Simulation summary

When Zn on Si(110) is calculated with r2SCAN with HSE06 band edges, the electron Schottky barrier is 0.61 eV and the hole Schottky barrier is 0.51 eV. In experiments on Zn on Si, the Schottky barrier for electrons is 0.75 eV ((111) face, n-type, polycrystalline contact, C-V) and the Schottky barrier for holes is 0.5 eV (p-type).
When In0.0625Al0.9375P0.8125Sb0.1875/GaAs0.625P0.375 on GaAs(001) is calculated with HSE06 with spin–orbit coupling, the conduction band offset (second layer relative to the first layer) is 0.300 eV, the valence band offset (first layer relative to the second layer) is -0.332 eV, the calculated E_g(first layer) is 1.637 eV and the calculated E_g(second layer) is 1.605 eV.
When a GeS(001) (Pnma)/ThCu2P2(0001) (P-3m1) junction is calculated with r2SCAN+rVV10, the work of interfacial separation is 0.50 J/m2, the smallest cross-interface atomic separation is 2.37 Å and the interface dipole potential step ΔV is -0.50 eV.
We ran r2SCAN+rVV10 on a film of Pt(001) on HfSiO4(100) (remark: this method failed a lab check: a work of adhesion's change between two substrates) and found that its work of separation (WoS) is 1.08 J/m2, its min(W_sep, 2γ_metal) is 1.08 J/m2 and its contact angle (CA) is 125 degrees.
We ran r2SCAN+rVV10 on a Sr3BiN(110) (Pm-3m)/CaTiO3(100) (Pnma) junction and found that its work of interfacial separation is 0.86 J/m2, its smallest cross-interface atomic separation is 2.51 Å and its interface dipole potential step ΔV is -1.71 eV.
When the Y2C/AlGaN2(0001) interface is calculated with r²SCAN, the interfacial energy is -1.66 J/m2.
We ran r2SCAN+rVV10 with HSE06 band edges on NbIr3(110) (Pm-3m) on an InSe(0001) (P6_3/mmc) substrate (remark: this method failed a lab check: a barrier's change between two metals on one substrate) and found that its electron Schottky barrier is 0.12 eV and its hole Schottky barrier is 1.00 eV.
When the WC/Ga2AsP(110) interface is calculated with r2SCAN with HSE06 band edges (remark: this method failed a lab check: a barrier's change between two contacts on one III–V crystal; this method failed a lab check: a barrier's change between two nitrides or other such compounds on Si or Ge), the electron Schottky barrier is 1.04 eV and the hole Schottky barrier is 0.77 eV.
When a NdSe(100) (Fm-3m)/BaZnOS(010) (Cmcm) junction is calculated with r2SCAN+rVV10, the smallest cross-interface atomic separation is 2.95 Å and the interface dipole potential step ΔV is -0.59 eV.
We ran r2SCAN+rVV10 on a LaMg(111) (Pm-3m)/Pd3Sn(111) (Pm-3m) junction and found that its work of interfacial separation is 2.70 J/m2, its smallest cross-interface atomic separation is 2.65 Å and its contact potential difference Φ(film) − Φ(substrate) is -1.36 eV.
When P63/mmc Ti3AlC2(0001) on P21/m ZrTe3(001) is calculated with r2SCAN+rVV10, the work of interfacial separation is 2.52 J/m2, the smallest cross-interface atomic separation is 2.71 Å and the contact potential difference Φ(film) − Φ(substrate) is -0.02 eV.
When BeSe(100) (F-43m) on a MgGeP2(001) (I-42d) substrate is calculated with r2SCAN+rVV10 with HSE06 band edges, the valence band offset (film relative to the substrate) is -0.80 eV and the conduction band offset (film relative to the substrate) is 0.45 eV.
When a SiGe(110) (F-43m)/Sr2B2O5(001) (P2_1/c) junction is calculated with r2SCAN+rVV10, the work of interfacial separation is 1.16 J/m2, the smallest cross-interface atomic separation is 1.84 Å and the interface dipole potential step ΔV is 4.19 eV.
When Al in place of Si at the interface of C54-TiSi2(111) on Si(001) (1.12×10¹⁴ per cm²) is calculated with r²SCAN (remark: an idealized interface; this method failed its lab check), the electron Schottky barrier height is 0.37 eV and the φ_B,p is 0.41 eV.
We ran r²SCAN on the LuSi/Si(110) interface, with As segregated at the interface and found that its interfacial energy is 0.75 J/m2.
When the CuGa2/GaN(10-10) interface is calculated with r²SCAN, the interfacial energy is 1.19 J/m2.
We ran HSE06 with spin–orbit coupling on the GaAs0.3125P0.6875/AlP heterojunction, strained to GaP (001) and found that its conduction band offset (second layer relative to the first layer) is -0.602 eV, its valence band offset (first layer relative to the second layer) is 0.867 eV, its calculated E_g(first layer) is 1.939 eV and its calculated E_g(second layer) is 2.204 eV.
We ran r2SCAN+rVV10 on ZnSnP2(100) (I-42d) on a Si(100) (Fd-3m) substrate, fit 3 (remark: this method missed its lab check) and found that its valence band offset (film relative to the substrate) is 0.10 eV and its conduction band offset (film relative to the substrate) is 0.65 eV.
When TiN(100) (Fm-3m) on a CdSiAs2(101) (I-42d) substrate is calculated with r2SCAN+rVV10 with HSE06 band edges (remark: this method failed a lab check: a barrier's change between two metals on one substrate), the electron Schottky barrier is 0.61 eV and the hole Schottky barrier is 0.85 eV.
When crystalline TiAlN2 in contact with a-ZrO2, interfacial oxygen 4.5 nm⁻² is calculated with r²SCAN (remark: a learned potential made the glass), the vacuum work function of the electrode cleaved from the insulator is 6.309 eV.
We ran r²SCAN on the Ir/InAs(110) interface and found that its interfacial energy is 1.09 J/m2.
When the Nb5Si3/AlN(0001) interface is calculated with r2SCAN with HSE06 band edges (remark: this method failed its lab check), the electron Schottky barrier is 2.56 eV and the hole Schottky barrier is 3.04 eV.
We ran r2SCAN+rVV10 with HSE06 band edges on Nb3B4(001) (Immm) on a CaSc2O4(001) (Pnma) substrate (remark: this method failed a lab check: a barrier's change between two metals on one substrate) and found that its electron Schottky barrier is 1.12 eV and its hole Schottky barrier is 4.08 eV.
When NiSi(001) (Pnma) on a Sr2Si(100) (Pnma) substrate is calculated with r2SCAN+rVV10 with HSE06 band edges (remark: this method failed a lab check: a barrier's change between two metals on one substrate), the electron Schottky barrier is -0.03 eV and the hole Schottky barrier is 0.83 eV.
When crystalline ScWC2 in contact with a-ZrO2, interfacial oxygen 2 nm⁻² is calculated with r2SCAN with HSE06 band edges (remark: a learned potential made the glass; doubtful), the hole Schottky barrier is 4.118 eV.
We ran r²SCAN on WSi in contact with a-Al2O3 (remark: a learned potential made the glass) and found that its vacuum work function of the electrode cleaved from the insulator is 4.676 eV and its ideal work of separation with unrelaxed surfaces is 1.249 J/m2.
We ran r2SCAN+rVV10 on Fm-3m Al(100) on Pnnm In4Te3(010) and found that its smallest cross-interface atomic separation is 2.79 Å and its interface dipole potential step ΔV is -0.17 eV.
When a Sc2Te3(001) (Fddd)/BaTiO3(010) (Amm2) junction is calculated with r2SCAN+rVV10, the work of interfacial separation is 1.28 J/m2, the smallest cross-interface atomic separation is 1.92 Å and the interface dipole potential step ΔV is 0.72 eV.
We ran r2SCAN+rVV10 with dielectric-dependent hybrid r2SCAN band edges on AlGaAs2(100) (P-4m2) [zincblende (110)] on an AgInS2(110) (I-42d) substrate (remark: not checked against measurements) and found that its valence band offset (film relative to the substrate) is 0.86 eV and its conduction band offset (film relative to the substrate) is 0.96 eV.
We ran r2SCAN+rVV10 with HSE06 band edges on Ti2GaC(0001) (P6_3/mmc) on an InSe(0001) (P6_3/mmc) substrate (remark: this method failed a lab check: a barrier's change between two metals on one substrate) and found that its electron Schottky barrier is 0.52 eV and its hole Schottky barrier is 0.60 eV.
We ran HSE on Al_Si at the MoSi2(110)/Si(111) interface (at a coverage of 1.95 × 10¹⁴ atoms cm⁻²) (remark: an idealized interface; the same calculation in r2SCAN failed its lab check) and found that its electron Schottky barrier height is 0.68 eV and its φ_B,p is 0.47 eV.
When Sr3Al in contact with a-Al2O3 is calculated with r2SCAN with HSE06 band edges (remark: a learned potential made the glass; doubtful), the hole Schottky barrier is 5.112 eV.